Task: estimate the HSE06 on r²SCAN+rVV10 geometries result for a T-phase (P42/nmc) HfO2 (112) film with 8 layers of metal ions and vacuum on both sides (Miller indices referred to a 3.6 × 3.6 × 5.2 Å cell, under -3% biaxial strain, clean surfaces) (remark: not checked against measurements; it may have no barrier to the lower form; only metastable; the k-mesh can miss a band edge).
Answer: χ (bulk CBM, two-surface average) 1.73 eV

Q: What does HSE06 on r²SCAN+rVV10 geometries give for a free-standing (111) film of 3 cation layers cut from polar orthorhombic (Pca21) Hf0.5Zr0.5O2 (polar axis c, Hf and Zr in alternate planes, bare) (remark: not checked against measurements; the k-mesh can miss a band edge)?
A: The depth of the bulk conduction band minimum below the vacuum level of the positive polar face is 1.93 eV and the electron affinity from the bulk CBM at the negative polar surface is 2.87 eV.